{"compound": "URh2Si2 (uranium rhodium silicide)", "space_group": "I4/mmm, No. 139", "experiment": "ordered moment 2 μB (ThCr2Si2 type, for U)", "method": "PBEsol+SOC", "DOS near E_F (about ±0.4 eV) [states/eV per atom]": 1.256, "largest atomic spin magnetic moment [Bohr magnetons]": 1.262, "maximum magnitude of the site-projected orbital moment [Bohr magnetons]": 2.014}
{"compound": "Cd3Hg2Zn3S8 (cadmium mercury zinc sulfide)", "space_group": "P3m1, No. 156", "method": "PBEsol", "V/N [Å3/atom]": 22.8}
{"compound": "Ti-Ir-Co compound Ti6IrCo", "space_group": "I4/mmm, No. 139", "method": "r²SCAN", "V/N [Å3/atom]": 15.6}
{"compound": "Pb4Ge7C5", "space_group": "Pm, No. 6", "method": "PBEsol", "ΔE_f [eV per atom]": 0.61}
{"compound": "MnPtCu2", "space_group": "P4/mmm", "method": "PBEsol", "V/N [Å3/atom]": 12.9}
{"compound": "Fe-Ni-Pt compound Fe4Ni3Pt2", "space_group": "Imm2, No. 44", "method": "PBEsol+DMFT", "max. long-lived d moment (PM state) [Bohr magnetons]": 2.518, "largest equal-time local magnetic moment of any d shell [Bohr magnetons]": 2.767}
{"compound": "FeNi9Zn2", "space_group": "P4/mmm", "method": "PET-OMat-S (machine-learned potential)", "isotropic shear modulus μ (Hill approximation) [GPa]": 79.81, "Young's modulus E in the Hill approximation [GPa]": 208.1, "second-order elastic constant C11 [GPa]": 237.8, "second-order elastic constant C12 [GPa]": 144.5, "second-order elastic constant C13 [GPa]": 147.7, "second-order elastic constant C33 [GPa]": 233.8}
{"compound": "Mn6NO", "space_group": "R-3, No. 148", "method": "r²SCAN", "remark": "not the ground state; doubtful", "ΔE_f [eV per atom]": 0.13}
{"compound": "BaNbSb2 (barium niobium antimonide)", "space_group": "R-3m, No. 166", "method": "PBEsol", "ΔE_f [eV per atom]": -0.42}
{"compound": "BaAl2NbO6", "space_group": "I-42m", "system": "at 4 GPa", "method": "r²SCAN", "DOS near E_F (about ±0.2 eV) [states/eV per atom]": 0.429}
{"compound": "Hf-V-Co compound Hf3VCo4", "space_group": "P4/mmm, No. 123", "system": "+1% (001) biaxial strain", "method": "HSE06", "computed E_gap [eV]": 0.00}
{"compound": "Ti-Pt-In compound Ti6PtIn", "space_group": "Pm-3, No. 200", "system": "under 1.5 GPa", "method": "WC", "DOS near E_F (about ±0.2 eV) [states/eV per atom]": 1.229}
{"compound": "ordered Hf0.25Ti0.75Se2", "space_group": "C2/m, No. 12", "method": "vdW-DF2", "DOS near E_F (about ±0.4 eV) [states/eV per atom]": 0.290}
{"compound": "MgInF5", "space_group": "C2/c", "method": "MACE-MPA-0 (machine-learned potential)", "B_0 [GPa]": 83}
{"compound": "Ni-Cu-Al compound Ni6Cu5Al", "space_group": "Immm, No. 71", "method": "EAM (force field)", "V/N [Å3/atom]": 11.6}
{"compound": "SbAs3Te6", "space_group": "P2_1/m, No. 11", "method": "PBEsol", "ΔE_f [eV per atom]": 0.00}